crystal	symmetry	method	bulk modulus [GPa]
Ag<sub>3</sub>Cu	P4/nmm	EAM (force field)	114
Ga<sub>2</sub>GeSe	I-42d	PBEsol	57